Computed values

| crystal | symmetry | method | colour CIELAB (L*) | colour CIELAB (a*) | colour CIELAB (b*) | colour CIELAB (C*) |
|---|---|---|---|---|---|---|
| TaVW intermetallic | No. 74 | r2SCAN | 82 | 0.00 | -1 | 1 |
| Sc3Ir | Immm | r2SCAN | 75 | -1 | 6 | 6 |
| CaSc₃Al₈ intermetallic | No. 156 | r2SCAN | 80 | 0.00 | 2 | 2 |
| BaMgPdZn₂ intermetallic | No. 44 | r2SCAN | 85 | -2 | 5 | 5 |
| TiNbNi2Si4 | P4mm | r2SCAN | 77 | -3 | 2 | 3 |
| CaNiRu | Imma | r2SCAN | 84 | -1 | 4 | 4 |
| CaAu2Bi2 | P21/m | r²SCAN+rVV10 | 80 | 1 | 0.00 | 1 |
| titanium tungsten nitride (Ti₇WN₈) | No. 225 | r2SCAN | 92 | -3 | 24 | 24 |
| SrZn₂Bi₂ intermetallic | No. 69 | r²SCAN+rVV10 | 79 | -2 | -2 | 2 |
| chromium beryllium boride (Cr₂BeB₂) | No. 127 | r2SCAN | 79 | -2 | 1 | 2 |
| Ca₂Ir₃PdGa₄ intermetallic | No. 115 | r2SCAN | 83 | 0.00 | 4 | 4 |
| ScHfIn₆ intermetallic | No. 123 | r2SCAN | 84 | -1 | 5 | 5 |
| yttrium rhodium boride (YRh₂B) | No. 63 | r2SCAN | 78 | 0.00 | 4 | 4 |
| Y₅CuZn₄ intermetallic | No. 123 | r2SCAN | 74 | 0.00 | 2 | 2 |
| AgZnAl₂ intermetallic | No. 166 | r2SCAN | 89 | 2 | -1 | 2 |
| MgCu6Ga6 | Immm | r2SCAN | 87 | -1 | 0.00 | 1 |